First-principles data

| Formula | Symmetry | Case | Theory | V/N [A^3/atom] |
|---|---|---|---|---|
| GeSi2 | I41/amd | at a pressure of 1.5 GPa | DFT (LDA) | 20 |